Pca2₁ HfO2 with 12.5% Gd on cation sites, compensated by vacancies on 3.12% of O sites, stress-free, one quasi-random Hf28Gd4O62 cell, lowest unconstrained path found for polarization reversal in 32 formula units
functional: HSE06 on r²SCAN+rVV10 geometries
remark: the saddle is unconfirmed; 4f levels left out
theoretical band-gap energy (at the transition state): 5.58 eV